Al(CH3CH(CH2)CH3)2 adsorbed on Al/Ir-terminated IrAl(110) by rev-vdW-DF2 -> shortest bond from adsorbate Al to surface Ir 2.45 Å, Al-C bond length within the adsorbate 2.00 Å, longest C-C bond length within the adsorbate 1.53 Å, C-H bond length within the adsorbate 1.16 Å
AlHF2 adsorbed on Ir(111) by rev-vdW-DF2 (remark: a bond is so stretched that an adsorbate may be little more than its pieces) -> shortest bond from adsorbate Al to surface Ir 2.50 Å, shortest bond from adsorbate H to surface Ir 1.62 Å, longest Al-F bond length within the adsorbate 1.72 Å